| Formula | Functional | Remark | net Bader charge of Nb in the -1 charge state [e] | dNN(Cl–Nb), q = -1 [Å] | net Bader charge of Cl in the -1 charge state [e] |
|---|---|---|---|---|---|
| adjacent Nb-on-Mo and Cl-on-S substitution pair in suspended monolayer 2H-MoS2 | HSE06 | such sites, shapes and spins missed their lab check | 1.71 | 2.51 | -0.58 |